When an In atom (neighbours O at 2.04, 2.05, 2.10, 2.13 and 2.22 Å; nearest metal In at 3.12 Å) in amorphous indium-zinc oxide (2:1 In:Zn) (defect-free, quenched sample 8) is calculated with LAK ΔSCF on r2SCAN geometries (remark: not checked against measurements; a learned potential made the glass), the In 3d core-level binding energy shift relative to the In average in the defect-free film is 0.33 eV.